formula & symmetry & system & method & remark & electron-capture cross section of the -1 charge state at room temperature, direct multiphonon process [cm²] \\
\hline
monoclinic hafnium oxide & P21/c & C interstitial (C_i), net spin 1 μB at charge -1 and 0 μB at charge -2, in a metastable form at charge -1 & r²SCAN + one-dimensional multiphonon theory with HSE06 coupling & one charge is never the lowest (negative U); depends on where the coupling is taken; such values missed their lab check badly, and real capture can be far faster & 1.6e-18 \\